Calculated properties

ligand redistribution RhH(CO)4(g) + Al(CH3)3(g) → Rh(CH3)(CO)4(g) + AlH(CH3)2(g) by CCSD(T)//ωB97X-D3(BJ) (remark: not checked against measurements) → ΔH of reaction at 298 K 69.7 kJ/mol
amorphous multicomponent oxide with In, Ga and Zn cations in a mole ratio of 1:3:6, Zn atom (bonded to 4 O; 3.32 Å from the defect) at an O vacancy (charge +2; the missing O was bonded to 2 In, 1 Ga and 1 Zn; nearest metals In at 2.0 Å, Zn at 2.2 Å, Ga at 2.3 Å, In at 2.7 Å and Zn at 3.3 Å) by r²SCAN (remark: such values missed their lab check; a learned potential made the glass; includes a lasting rearrangement of the glass) → nuclear quadrupole coupling constant C_Q of ⁶⁷Zn 23.2 MHz, η (EFG) 0.55
gas-phase abstraction Ni(tmeda)Cl2 + H → Ni(CH3N(CH3)CH2CHN(CH3)CH3)Cl2 + H2, tmeda: tetramethylethylenediamine by PBE0-D3(BJ)//ωB97X-D3(BJ) (remark: the same calculation in ωB97M-V missed its lab check on transition metals' reaction enthalpies; spin-contaminated) → ΔH of reaction at 298 K -66.5 kJ/mol
Ge (space group Fd-3m), slip by 1/2[110] on (001), between atomic planes 1.42 Å apart by r²SCAN → length of the slip vector, b 4.014 Å
indium arsenide, germanium dopant on an indium site, defects of charge +1 at 1 × 10²⁰ cm⁻³, no scattering by free electrons or holes by r2SCAN + T-matrix and Boltzmann transport (remark: this method missed its lab check on dopants that give free carriers; the defect's scattering is probably a little low; the host's gap nearly or wholly closes in this functional) → κ_L reduction at 300 K 22 %, added lattice thermal resistivity Δ(1/κ_L) at 300 K 12 m K/kW
reaction MoH2Cp2* → MoH2(Cp)* + (Cp)* on Mo(321) by harmonic transition-state theory on optB88-vdW//rev-vdW-DF2 (remark: the same calculation in rev-vdW-DF2 missed its lab check on barriers; the saddle has no imaginary mode on a rigid slab; it probably has a faster way to split) → log10(k_1/s⁻¹), forward step, T = 200 °C 12.8, log10(k_1/s⁻¹), forward step, T = 300 °C 12.8, log10(k_1/s⁻¹), forward step, T = 400 °C 12.7, base-10 logarithm of the per-site reverse rate constant in s⁻¹ at 300 °C and unit coverages -0.6, log10 γ at 300 °C, γ = reaction probability per gas-surface collision 0.0
Si(100)-(2×1):Cl with one Cl per dimer atom, reaction PH2(tBu) → PH(tBu)* + H* (opening one of the surface's Si-Si bonds; PH2(tBu) = (tert-butyl)phosphine), 1.18 nm² surface unit cell by r2SCAN+rVV10 → P-Si distance of the bond formed in the reaction, in the product geometry 2.29 Å, H-Si distance of the bond formed in the reaction, in the product geometry 1.51 Å
the aqueous equilibrium [Cd(C3H4N2)(H2O)5]²⁺ ⇌ [Cd(C3H3N2)(H2O)5]⁺ + H⁺, ligand, in any protonation state: pyrazole by r2SCAN-D4/SMD//B3LYP-D4 with 12 explicit outer waters (remark: the same calculation in ωB97M-V/SMD missed its lab check; the method's mean absolute error on like measurements is 2.6 log units) → negative base-10 logarithm of the acid dissociation constant at 25 °C 8.6
clean monoclinic ZrO2(-111) surface, recoil ejection of O from the surface, O recoil perpendicular to and away from the surface, site 0.45 Å below the outermost atom, 3 O–Zr surface bonds, cell area 1.33 nm², 0 K by r2SCAN molecular dynamics (remark: not checked against measurements) → minimum recoil energy for ejection 10.2 eV, threshold recoil energy / frozen-atom removal energy 1.08
amorphous Ga2O3, O atom (bonded to 3 Ga; 2.23 Å from the defect) at an O vacancy (charge +2; the missing O was bonded to 3 Ga; nearest metals Ga at 2.2 Å, Ga at 2.3 Å, Ga at 2.7 Å, Ga at 3.3 Å and Ga at 3.8 Å) by r²SCAN (remark: such values missed their lab check; a learned potential made the glass) → oxygen-17 quadrupolar coupling C_Q 6.99 MHz, η (EFG) 0.34
bare Ru(0001), reaction [C2F3O2]* + Ru(EtCp)2 → EtCp* + [C2F3O2]Ru(EtCp)* (Ru(EtCp)2 = bis(ethylcyclopentadienyl)ruthenium) at a full inhibitor layer of CF3COOH (bound by CF3COOH → C2O2F3* + ½ H2; 6.3 per nm²), less one molecule per cell,, 1.57 nm² cell by rev-vdW-DF2//r2SCAN+rVV10 (remark: not checked against measurements; from a constrained structure, not a true saddle) → TS energy relative to separated reactants 5.24 eV, ΔE‡ (from the adsorbed state) 6.08 eV
non-resonant production of the fragment ion pair Zn⁺ + SiH3⁻ by electron impact on gaseous Zn(SiH3) by CCSD(T)//ωB97X-D3(BJ) (remark: not checked against measurements) → thermodynamic threshold energy at 0 K 8.57 eV